Simulation summary

[HSE06 with spin-orbit coupling where it matters, at 300 K] SnHgAg2Te2Se2 [C2], carriers: electrons: m*_DOS,e (HSE06) = 0.06 mₑ